Simulation summary

Crystal & Space group & Method & Magnetic moment [μB/atom] \\
\hline
Zr(CN2)2 & P42/mnm & r2SCAN meta-GGA & 0.00 \\
Pt3GaSi5 & P-1 & r2SCAN meta-GGA & 0.00 \\